r2SCAN+rVV10 gives Li₂CaPH [#63] (keeping the Li₂SrPH lattice) an average electron effective mass of 1.08 m_e.
r2SCAN+D3(BJ) gives bromine (Br) [#64] (remark: doubtful) an average electron effective mass of 1.42 m_e.
DFT (PBEsol) predicts that RbKZnS [#216] has a polycrystalline longitudinal sound velocity of 3.207 km s⁻¹ and an orientationally averaged effective hole mass (harmonic average) of 0.653 m_e.
HSE06+D3(BJ) predicts that MgAl₂GeO₆ [#164] has an E_onset (α = 10 μm⁻¹) of 6.307 eV, a reflectivity at 589 nm of 7.076 %, a n(589 nm) of 1.725, an imaginary part of the refractive index at 589 nm of 0.016, a n(193 nm) of 1.981 and an imaginary part of the refractive index at 193 nm of 0.204.
MS1 gives AlTa3 [Immm] an average volume per atom of 17.3 Å3/atom.
DFT (r2SCAN) predicts that MgCd₂Zn₂O₅ [#5] has a calculated band gap of 0.74 eV.
r2SCAN+D3(BJ) predicts that Hf₂TiO₅ [#36] (external pressure of 4 GPa) has a calculated band gap of 0.40 eV.
hybrid DFT (HSE06) gives BaSCl [#12] a ρ_calc of 3.709 g/cm^3, a mean NN distance of 2.733 Å, a unit cell dimension a of 6.977 Å, a b-axis length of 6.673 Å, a c of 7.977 Å and a β angle of the conventional unit cell of 98.97 degrees.
DFT (PBEsol) predicts that Pb₄GeTe₅ [#166] has a C33 of 70.71 GPa, a C44 of 48.83 GPa, a Poisson's ratio (Hill) of 0.236, a polycrystalline longitudinal sound velocity of 3.281 km s⁻¹, a transverse acoustic velocity v_T in polycrystalline form of 1.929 km s⁻¹ and an elastic Debye temperature θ_D of 200.9 K.
GFN1-xTB (tight binding) gives GaAlPAs [Pmm2] (at 1.5 GPa) an average volume per atom of 21.7 Å3/atom.
DFT (PBEsol) gives MgZn₄S₃Se₂ [#119] (remark: without LO-TO splitting) a highest-frequency Γ mode without LO–TO splitting of 359 cm⁻¹.
AM05 predicts that In4NP2Sb [P3m1] has a N(E) within ~0.2 eV of E_F of 0.126 states/eV per atom.
PET-OMat-S (machine-learned potential) gives Ca₂CN₂H₂ [#164] (keeping the Sr₂CN₂H₂ lattice) a C44 of 20.25 GPa, a Poisson's ratio (Hill) of 0.136, a polycrystalline longitudinal sound velocity of 5.267 km s⁻¹, a transverse acoustic velocity v_T in polycrystalline form of 3.417 km s⁻¹ and an elastic Debye temperature θ_D of 432.5 K.
PBEsol+SOC predicts that MgFePd₆ [#123] ((001) plane strained biaxially by -2%) has a net spin moment of 0.50 μB per atom.
DFT (r2SCAN) gives Sc3CdIr4Rh4Al4 [P-43m] a formation energy of -0.99 eV per atom.
DFT (r2SCAN) gives Nb₂MoRu₄Ag [#123] ((001) plane strained biaxially by -3%) a N(E) within ~0.2 eV of E_F of 0.789 states/eV per atom and a mean in-plane stress σ_∥ (positive = tensile) of -2.846 GPa.